Calculated properties

According to r2SCAN+rVV10 with HSE06 band edges, a Cr dopant on a Mo site in α-MoO3 has an unpaired electron count at charge +2 of 0.00, an unpaired electron count at charge 0 of 0.00 and an unpaired electron count at charge -1 of 1.
According to r²SCAN, the (110) surface of Ge3O4 in Pbam (ending in Ge over O) has a direction-averaged surface stress (tensile positive) of -0.8 N/m.
According to HSE06, the (010) surface of SrNi2(PO4)2 in P-1 (ending in NiO over O, O, P and O, from the bulk band edges) has an E_vac − E_CBM of 2.67 eV.
According to r²SCAN, the (210) surface of Y3Ru4Ge13 in Pm-3n (ending in Ge (out of 3 Ge) over Ge and 4 Ge and, on the other side, ending in 2 Ge over 2 Ge (out of 3 Ge) and Ge) has a γ_avg of 1.12 J m⁻² and an average tensile surface stress (τ11 + τ22)/2 of 0.6 N/m.